First-principles data

crystal  symmetry  functional  result
tetragonal Mn3Co4Ga  I4/mmm  r²SCAN  spectral position of the reflectivity minimum 740 nm; reflectance at the dip 36 %
hexagonal CsUS3  P63/mmc  r2SCAN+rVV10  occupied S 3p band centre relative to the VBM -1.91 eV